Relaxed structures from a DFT study of O2 adsorbed on bare ZrN(100)

They can include metastable forms and reference structures, such as a clean host or a free molecule. Learned potentials proposed many of the starting structures, and made any amorphous part.

A slab (N52O2Zr52), relaxed in rev-vdW-DF2 with the first 52 atoms held:
106
Lattice="11.6754 0 0 0 11.6754 0 0 0 24.012" pbc="T T F"
N 0 0 5.003
Zr 2.245 0.449 5.003
N 4.49 0.898 5.003
Zr 6.735 1.348 5.003
N 8.982 1.796 5.003
Zr 11.227 2.245 5.003
N 1.796 2.694 5.003
Zr 4.042 3.144 5.003
N 6.287 3.593 5.003
Zr 8.532 4.042 5.003
N 10.777 4.49 5.003
Zr 1.348 4.939 5.003
N 3.593 5.389 5.003
Zr 5.838 5.838 5.003
N 8.083 6.287 5.003
Zr 10.328 6.735 5.003
N 0.898 7.185 5.003
Zr 3.144 7.634 5.003
N 5.389 8.083 5.003
Zr 7.634 8.532 5.003
N 9.879 8.982 5.003
Zr 0.449 9.43 5.003
N 2.694 9.879 5.003
Zr 4.939 10.328 5.003
N 7.185 10.777 5.003
Zr 9.43 11.227 5.003
Zr 0 0 7.293
N 2.245 0.449 7.293
Zr 4.49 0.898 7.293
N 6.735 1.348 7.293
Zr 8.982 1.796 7.293
N 11.227 2.245 7.293
Zr 1.796 2.694 7.293
N 4.042 3.144 7.293
Zr 6.287 3.593 7.293
N 8.532 4.042 7.293
Zr 10.777 4.49 7.293
N 1.348 4.939 7.293
Zr 3.593 5.389 7.293
N 5.838 5.838 7.293
Zr 8.083 6.287 7.293
N 10.328 6.735 7.293
Zr 0.898 7.185 7.293
N 3.144 7.634 7.293
Zr 5.389 8.083 7.293
N 7.634 8.532 7.293
Zr 9.879 8.982 7.293
N 0.449 9.43 7.293
Zr 2.694 9.879 7.293
N 4.939 10.328 7.293
Zr 7.185 10.777 7.293
N 9.43 11.227 7.293
Zr 2.243 0.448 9.585
N 4.492 0.9 9.609
Zr 6.735 1.356 9.581
N 8.982 1.796 9.625
Zr 11.227 2.236 9.581
N 1.796 2.692 9.609
Zr 4.044 3.145 9.586
N 6.291 3.598 9.619
Zr 8.529 4.06 9.584
N 10.777 4.497 9.625
Zr 1.351 4.935 9.584
N 3.602 5.392 9.616
Zr 5.857 5.841 9.583
Zr 10.307 6.749 9.563
N 0.888 7.184 9.624
Zr 3.144 7.634 9.576
N 5.398 8.084 9.624
Zr 7.655 8.518 9.563
Zr 0.43 9.428 9.582
N 2.685 9.875 9.616
Zr 4.935 10.333 9.584
N 7.185 10.77 9.625
Zr 9.434 11.207 9.583
N 11.672 11.669 9.619
N 8.089 6.292 9.684
N 9.874 8.977 9.683
Zr 11.674 0.002 11.786
Zr 4.488 0.899 11.779
Zr 8.98 1.795 11.779
Zr 1.799 2.693 11.779
Zr 6.287 3.591 11.785
Zr 10.791 4.478 11.776
Zr 3.589 5.389 11.778
N 10.38 6.702 11.762
Zr 0.913 7.176 11.775
Zr 5.374 8.091 11.776
N 7.583 8.566 11.762
Zr 2.697 9.879 11.779
Zr 7.171 10.79 11.776
N 2.243 0.447 11.919
N 6.735 1.355 11.917
N 11.227 2.237 11.917
N 4.044 3.146 11.919
N 8.539 4.051 11.911
N 1.35 4.937 11.918
N 5.845 5.846 11.906
N 3.144 7.634 11.917
N 0.441 9.421 11.907
N 4.938 10.331 11.918
N 9.423 11.217 11.912
Zr 8.098 6.306 12.031
Zr 9.865 8.962 12.032
O 8.583 7.036 13.892
O 9.38 8.234 13.893

A slab (N52O2Zr52), relaxed in vdW-DF2 with the first 52 atoms held:
106
Lattice="11.9497 0 0 0 11.9497 0 0 0 24.576" pbc="T T F"
N 0 0 5.12
Zr 2.298 0.46 5.12
N 4.596 0.92 5.12
Zr 6.894 1.379 5.12
N 9.192 1.838 5.12
Zr 11.49 2.298 5.12
N 1.838 2.758 5.12
Zr 4.137 3.217 5.12
N 6.435 3.677 5.12
Zr 8.733 4.137 5.12
N 11.03 4.596 5.12
Zr 1.379 5.056 5.12
N 3.677 5.515 5.12
Zr 5.975 5.975 5.12
N 8.273 6.435 5.12
Zr 10.571 6.894 5.12
N 0.92 7.353 5.12
Zr 3.217 7.813 5.12
N 5.515 8.273 5.12
Zr 7.813 8.733 5.12
N 10.111 9.192 5.12
Zr 0.46 9.651 5.12
N 2.758 10.111 5.12
Zr 5.056 10.571 5.12
N 7.353 11.03 5.12
Zr 9.651 11.49 5.12
Zr 0 0 7.464
N 2.298 0.46 7.464
Zr 4.596 0.92 7.464
N 6.894 1.379 7.464
Zr 9.192 1.838 7.464
N 11.49 2.298 7.464
Zr 1.838 2.758 7.464
N 4.137 3.217 7.464
Zr 6.435 3.677 7.464
N 8.733 4.137 7.464
Zr 11.03 4.596 7.464
N 1.379 5.056 7.464
Zr 3.677 5.515 7.464
N 5.975 5.975 7.464
Zr 8.273 6.435 7.464
N 10.571 6.894 7.464
Zr 0.92 7.353 7.464
N 3.217 7.813 7.464
Zr 5.515 8.273 7.464
N 7.813 8.733 7.464
Zr 10.111 9.192 7.464
N 0.46 9.651 7.464
Zr 2.758 10.111 7.464
N 5.056 10.571 7.464
Zr 7.353 11.03 7.464
N 9.651 11.49 7.464
Zr 2.296 0.459 9.816
Zr 6.894 1.391 9.81
Zr 11.49 2.285 9.81
Zr 4.139 3.219 9.817
Zr 8.728 4.163 9.813
Zr 1.384 5.048 9.813
Zr 6.001 5.979 9.814
Zr 10.543 6.912 9.796
Zr 3.217 7.813 9.802
Zr 7.841 8.715 9.796
Zr 0.434 9.648 9.813
Zr 5.05 10.578 9.813
Zr 9.656 11.463 9.812
N 4.598 0.922 9.851
N 9.192 1.838 9.875
N 1.837 2.755 9.851
N 6.439 3.684 9.866
N 11.031 4.602 9.868
N 3.69 5.52 9.862
N 8.278 6.439 9.924
N 0.91 7.351 9.868
N 5.524 8.275 9.868
N 10.107 9.188 9.923
N 2.745 10.106 9.862
N 7.353 11.024 9.868
N 11.945 11.942 9.866
N 10.627 6.858 12.023
N 7.758 8.768 12.023
Zr 11.947 0.002 12.081
Zr 4.592 0.92 12.071
Zr 9.191 1.837 12.072
Zr 1.842 2.757 12.071
Zr 6.437 3.675 12.08
Zr 11.047 4.581 12.063
Zr 3.672 5.515 12.07
Zr 0.938 7.343 12.062
Zr 5.497 8.283 12.063
Zr 2.761 10.111 12.071
Zr 7.337 11.046 12.063
N 2.295 0.457 12.187
N 6.893 1.387 12.187
N 11.491 2.289 12.187
N 4.14 3.221 12.187
N 8.742 4.154 12.182
N 1.383 5.053 12.186
N 5.99 5.987 12.176
N 3.217 7.813 12.186
N 0.443 9.639 12.177
N 5.052 10.574 12.186
N 9.642 11.473 12.183
Zr 8.289 6.456 12.354
Zr 10.096 9.171 12.355
O 8.775 7.186 14.238
O 9.61 8.442 14.239

A slab (N52O2Zr52), relaxed in RPBE with the first 52 atoms held:
106
Lattice="11.7758 0 0 0 11.7758 0 0 0 24.2184" pbc="T T F"
N 0 0 5.045
Zr 2.264 0.453 5.045
N 4.529 0.906 5.045
Zr 6.793 1.359 5.045
N 9.059 1.811 5.045
Zr 11.323 2.264 5.045
N 1.811 2.717 5.045
Zr 4.077 3.171 5.045
N 6.341 3.624 5.045
Zr 8.606 4.077 5.045
N 10.87 4.529 5.045
Zr 1.359 4.982 5.045
N 3.624 5.435 5.045
Zr 5.888 5.888 5.045
N 8.152 6.341 5.045
Zr 10.417 6.793 5.045
N 0.906 7.246 5.045
Zr 3.171 7.699 5.045
N 5.435 8.152 5.045
Zr 7.699 8.606 5.045
N 9.964 9.059 5.045
Zr 0.453 9.511 5.045
N 2.717 9.964 5.045
Zr 4.982 10.417 5.045
N 7.246 10.87 5.045
Zr 9.511 11.323 5.045
Zr 0 0 7.355
N 2.264 0.453 7.355
Zr 4.529 0.906 7.355
N 6.793 1.359 7.355
Zr 9.059 1.811 7.355
N 11.323 2.264 7.355
Zr 1.811 2.717 7.355
N 4.077 3.171 7.355
Zr 6.341 3.624 7.355
N 8.606 4.077 7.355
Zr 10.87 4.529 7.355
N 1.359 4.982 7.355
Zr 3.624 5.435 7.355
N 5.888 5.888 7.355
Zr 8.152 6.341 7.355
N 10.417 6.793 7.355
Zr 0.906 7.246 7.355
N 3.171 7.699 7.355
Zr 5.435 8.152 7.355
N 7.699 8.606 7.355
Zr 9.964 9.059 7.355
N 0.453 9.511 7.355
Zr 2.717 9.964 7.355
N 4.982 10.417 7.355
Zr 7.246 10.87 7.355
N 9.511 11.323 7.355
Zr 10.393 6.809 9.65
Zr 7.723 8.59 9.65
Zr 2.262 0.452 9.671
N 4.53 0.908 9.687
Zr 6.793 1.369 9.668
N 9.059 1.811 9.703
Zr 11.323 2.253 9.668
N 1.811 2.715 9.687
Zr 4.079 3.172 9.672
N 6.346 3.63 9.698
Zr 8.602 4.097 9.67
N 10.87 4.536 9.703
Zr 1.363 4.976 9.67
N 3.634 5.439 9.694
Zr 5.909 5.891 9.67
N 0.895 7.245 9.703
Zr 3.171 7.699 9.662
N 5.445 8.154 9.703
Zr 0.432 9.509 9.669
N 2.707 9.96 9.694
Zr 4.977 10.423 9.67
N 7.247 10.863 9.703
Zr 9.516 11.302 9.669
N 11.771 11.769 9.698
N 8.159 6.346 9.768
N 9.959 9.053 9.767
Zr 11.774 0.003 11.877
Zr 4.526 0.908 11.869
Zr 9.058 1.81 11.87
Zr 1.815 2.716 11.869
Zr 6.342 3.621 11.877
Zr 10.887 4.515 11.865
Zr 3.619 5.435 11.868
N 10.474 6.756 11.865
Zr 0.924 7.236 11.864
Zr 5.417 8.162 11.865
N 7.643 8.643 11.865
Zr 2.721 9.964 11.869
Zr 7.23 10.885 11.865
N 2.263 0.45 12.033
N 6.793 1.368 12.032
N 11.323 2.255 12.032
N 4.079 3.174 12.033
N 8.612 4.087 12.026
N 1.362 4.978 12.03
N 5.897 5.898 12.02
N 3.171 7.699 12.033
N 0.443 9.501 12.021
N 4.979 10.421 12.03
N 9.504 11.312 12.027
Zr 8.17 6.364 12.141
Zr 9.947 9.036 12.142
O 8.657 7.097 14.02
O 9.46 8.304 14.021
